DFT results

r2SCANh predicts that Hf₃SnO₈ (P1, #1) has a calculated VBM–CBM gap of 5.23 eV.

r2SCAN gives FeGa2Se4 (P-42m) a mass density of 5.00 g/cm^3, a ΔE vs. competing phases of 3 meV per atom and a crystal binding energy relative to isolated atoms of 3.54 eV/atom.